Computed values

Formula; Space group; System; Functional; Remark; Energy of the A-step island relative to the B-step island [meV]; A-step minus B-step island energy, normalised by the perimeter length in interatomic spacings [meV]
Rh; Fm3̄m, no. 225; triangular Rh islands of 6 atoms on the (111) surface, non-reconstructed, each a single atomic layer continuing the substrate stacking, 6×6 surface unit cell, one A-step terminated (square microfacets), one B-step terminated (triangular microfacets); DFT-PBEsol; "not checked against measurements; includes the corners and the periodic images"; 257; 24.7